{"compound": "tetragonal SrTiO3", "space_group": "#140", "system": "Tc dopant on a Ti site, Q = -1, S = 1, pseudo-C2h symmetry", "method": "DD-PBE0 on HSE06 geometries", "remark": "some of the distortion may be the host's own", "total spin population on the O atoms [electrons]": 0.48, "total spin population on the Sr atoms [electrons]": 0.00, "total spin population on the Tc atoms [electrons]": 1.68, "total spin population on the Ti atoms [electrons]": -0.16}
{"compound": "α-quartz SiO2", "system": "Os dopant on a Si site, charge state +2, total spin 1, approximate point group C2", "method": "PBEsol on HSE06 geometries", "remark": "the ground state is unsure", "total spin population on the O atoms [electrons]": 0.93, "total spin population on the Os atoms [electrons]": 1.03, "total spin population on the Si atoms [electrons]": 0.03}